Simulation summary

With transition-state theory on RPBE//r2SCAN+rVV10, we obtain for the reaction H* + H* → H2(g) (recombinative desorption) at two neighbouring rebonded atoms at a step's foot (Si-H and Ge-H) on Si(001)-(2×1)-H surface with SB steps (rebonded) (4.73 nm² slab cell) (remark: r2SCAN+rVV10 missed its lab check on barriers) a lg(k/s⁻¹) at 400 °C of 1.5, a lg(k/s⁻¹) at 600 °C of 4.4, a lg(k/s⁻¹) at 800 °C of 6.3 and a lg(k/s⁻¹) at 1000 °C of 7.6.

With transition-state theory on rev-vdW-DF2//r2SCAN+rVV10, we obtain for the etch step *Ir + *Cl → IrCl(g) (the Ir is an adatom, and takes Cl from the terrace) on (111) surface of iridium carrying 1.0 Cl per nm² on the terrace (lateral cell area of 1.02 nm²) (remark: not checked against measurements; its electronic state is in doubt; the products lie above the transition state; the saddle may be that of another motion) a log10[k(25 °C)/s⁻¹] for crossing the barrier of 11.0, a log10[k(250 °C)/s⁻¹] for crossing the barrier of 11.7 and a log10[k(600 °C)/s⁻¹] for crossing the barrier of 12.1.

With transition-state theory on rev-vdW-DF2//r2SCAN+rVV10, we obtain for the reaction O-H* + SiCl4 → O-SiCl3* + HCl (first ligand exchange) on Si(100)-(2×1) fully terminated by H–Si–Si–OH dimers, all oriented the same way along the row (periodic cell with a 1.18 nm² cross section) (remark: r2SCAN+rVV10 missed its lab check on barriers) a common logarithm of the rate coefficient in s⁻¹ for reaction from the adsorbed state at T = 300 °C of 7.4 and a common logarithm of the rate coefficient in s⁻¹ for reaction from the adsorbed state at T = 400 °C of 8.0.

Calculations on the reaction O-H* + GaMe3 → O-GaMe2* + CH4 (first ligand exchange) on hydroxylated α-Al2O3(0001) with 15.3 bridging OH/nm² (1.37 nm² slab cell) with transition-state theory on HSE06-D3(BJ)//r2SCAN+rVV10 (remark: r2SCAN+rVV10 missed its lab check on barriers) yield a log10 of the rate coefficient in s⁻¹ for crossing the barrier out of the adsorbed state at 100 °C of -1.4, a log10 of the rate coefficient in s⁻¹ for crossing the barrier out of the adsorbed state at 200 °C of 1.6, a log10 of the rate coefficient in s⁻¹ for crossing the barrier out of the adsorbed state at 300 °C of 3.6 and a log10 of the rate coefficient in s⁻¹ for crossing the barrier out of the adsorbed state at 400 °C of 5.0.

Calculations on the reaction O-H* + GeCl4 → O-GeCl3* + HCl (first ligand exchange) on hydroxylated α-cristobalite SiO2(101) (single silanols, 4.9 OH/nm²) (periodic cell with a 1.63 nm² cross section) with transition-state theory on HSE06-D3(BJ)//r2SCAN+rVV10 with a ωB97M-V cluster correction (remark: r2SCAN+rVV10 missed its lab check on barriers; a higher saddle may lie on the way) yield a common logarithm of the rate coefficient in s⁻¹ for reaction from the adsorbed state at T = 300 °C of 4.4 and a common logarithm of the rate coefficient in s⁻¹ for reaction from the adsorbed state at T = 400 °C of 5.5.

With transition-state theory on r2SCAN+rVV10, we obtain for the reaction OH* + aniline → NHPh* + H2O (surface group's replacement) on hydroxylated β-Ga2O3 substrate, (010) face, OH site density 5.8 nm^-2 (terminal) and 5.8 nm^-2 (bridging) (1.37 nm² slab cell) (remark: not checked against measurements; a higher saddle may lie on the way; the barrier may be largely the molecule's release from another site; the products lie above the transition state) a log10 of the rate coefficient in s⁻¹ for crossing the barrier out of the adsorbed state at 100 °C of 0.8, a log10 of the rate coefficient in s⁻¹ for crossing the barrier out of the adsorbed state at 200 °C of 3.4, a log10 of the rate coefficient in s⁻¹ for crossing the barrier out of the adsorbed state at 300 °C of 5.1 and a log10 of the rate coefficient in s⁻¹ for crossing the barrier out of the adsorbed state at 400 °C of 6.3.

Calculations on the etch step *NbCl + *Cl → NbCl2(g) (the Nb is an adatom, and takes Cl from the terrace) on (110) surface of niobium carrying 0.8 Cl per nm² on the terrace (lateral cell area of 1.23 nm²) with transition-state theory on r2SCAN+rVV10 (remark: not checked against measurements; the products lie above the transition state) yield a log10[k(25 °C)/s⁻¹] for crossing the barrier of 4.4, a log10[k(250 °C)/s⁻¹] for crossing the barrier of 8.0 and a log10[k(600 °C)/s⁻¹] for crossing the barrier of 9.9.

Calculations on the ligand transfer O* + MoF6 → O-MoF5* + F*, which hands F to a top Hf atom (originally bonded to 6 O) on pristine monoclinic HfO2(-111) (lateral cell area of 1.31 nm²) with transition-state theory on rev-vdW-DF2//r2SCAN+rVV10 (remark: not checked against measurements; a higher saddle may lie on the way) yield a log10 of the unimolecular rate constant in s⁻¹ at 150 °C, adsorbed state to transition state of 10.8, a log10 of the unimolecular rate constant in s⁻¹ at 250 °C, adsorbed state to transition state of 11.2 and a log10 of the unimolecular rate constant in s⁻¹ at 350 °C, adsorbed state to transition state of 11.4.